Simulation summary

| Crystal | Space group | Method | Result |
|---|---|---|---|
| YSI | Pmmn, #59 | HSE06 | computed Eg^dir 3.55 eV |
| BNT | R-3, #148 | r²SCAN | atomic volume 13.8 A^3/atom |
| PbF3 | P42/mcm, #132 | r²SCAN | shear modulus 8 GPa; elastic modulus (E) 22 GPa |
| AuAl | P213 | GGA-PBE | atomic volume 17.1 A^3/atom |